Compound & Space group & Case & Method & Result \\
\hline
rhombohedral Pd$_{2}$AgSn$_{4}$ & R$\bar{3}$m, #166 & substitutional As impurity at the Sn site (10-fold site), 1 out of 16 & r²SCAN & cell length a 4.373 Å; lattice parameter c 27.75 Å; ⟨d⟩ from the doped site to its 10 NNs 3.004 Å; atomic volume change ΔΩ/Ω$_{0}$ -0.861 % \\
tetragonal TiNb$_{2}$Sn & P4$_{2}$/mmc, #131 & - & r²SCAN & cell length a 5.236 Å; lattice parameter c 5.370 Å \\
monoclinic Mg$_{15}$CuSi$_{8}$ & Cm, #8 & - & r²SCAN & cell length a 13.92 Å; lattice constant b 8.259 Å; lattice parameter c 10.54 Å \\
cubic MgHfFe$_{4}$ & F$\bar{4}$3m, #216 & - & PBEsol & cell length a 6.787 Å \\